{"compound": "amorphous 2:1:3 indium-gallium-zinc oxide", "system": "O atom (bonded to 1 In, 1 Ga and 2 Zn at 1.94 to 2.17 Å), defect-free, quenched sample 4", "method": "r²SCAN with semicore states", "remark": "such values missed their lab check; a learned potential made the glass; the sign means little, as η is near 1", "quadrupole coupling C_Q of ¹⁷O [MHz]": 1.12}
{"compound": "SnS-type monolayer SnSiS2 with Si and S in the upper half and Sn and S in the lower half", "system": "relaxed from a polar start", "method": "r²SCAN+rVV10", "remark": "not checked against measurements; another form is lower than the polar one", "valence band maximum relative to the vacuum above (at Γ) [eV]": -5.833, "conduction band minimum relative to the vacuum above (at Y) [eV]": -4.651}
{"compound": "cubic AuAl2 (gold dialuminide)", "space_group": "Fm-3m", "system": "Mn solute, rich limits set by the pure elements or spontaneous vacancies, ignoring other compounds", "method": "RPBE on r²SCAN geometries", "remark": "the same calculation in r2SCAN missed its lab check", "equilibrium activation energy of diffusion by Al vacancies, from its most stable site (Au-rich) [eV]": 1.70, "equilibrium activation energy of diffusion by Al vacancies, from its most stable site (Al-rich) [eV]": 2.70}
{"compound": "nitrogen vacancy near the Al2O3/GaN(0001) interface", "system": "0.9 Å into the GaN from interface 2, the N face, (000-1), of GaN against Al2O3", "method": "HSE06", "remark": "one site in one model; one charge is only metastable; this method missed its lab check", "transition level above valence band of GaN (+1/0) [eV]": 3.43, "transition level above valence band of GaN (0/-1) [eV]": 3.86}
{"compound": "α-quartz silicon(IV) oxide", "system": "Zr_Si-Al_Si associate, charge 0, spin 1/2, about C1 symmetry, nucleus: Si with 4 O at 1.60 to 1.62 Å, 5.45 Å from the atom with the most spin", "method": "PBEsol on HSE06 geometries", "remark": "HSE06, which gave the structure, may spread the hole too far; the isotropic part lacks core polarization", "isotropic ²⁹Si hyperfine coupling a [MHz]": 1.20, "axial ²⁹Si hyperfine coupling b (A∥ = a + 2b) [MHz]": -0.31}
{"compound": "2H-MoS2", "space_group": "P63/mmc", "system": "Cl on S's site next to Se on S's site, 2H polytype, at the measured lattice, charge +1, atom: Cl with 3 Mo at 2.46 Å, part of the defect", "method": "r²SCAN", "Bader charge of Cl (ground state) [e]": -0.50}
{"compound": "amorphous GaZnO_x (Ga/Zn = 5/1)", "system": "O atom (bonded to 3 Ga; 3.31 Å from the defect) at an O vacancy (charge +2; the missing O was bonded to 3 Ga; nearest metals Ga at 1.8 Å, Ga at 2.0 Å, Ga at 2.4 Å, Ga at 3.2 Å and Ga at 3.2 Å)", "method": "LAK on r²SCAN geometries", "remark": "such values missed their lab check; a learned potential made the glass", "quadrupole coupling C_Q of ¹⁷O [MHz]": 4.85}
{"compound": "cyclo[C(CO)CHCHCHCH]* on Rh(100)", "method": "r²SCAN+rVV10//rev-vdW-DF2", "remark": "the same calculation in rev-vdW-DF2 missed its lab check on binding energies", "harmonic free energy of adsorption at 10 Pa (200 °C) [eV]": -3.03, "harmonic free energy of adsorption at 10 Pa (300 °C) [eV]": -2.74, "harmonic free energy of adsorption at 10 Pa (400 °C) [eV]": -2.45}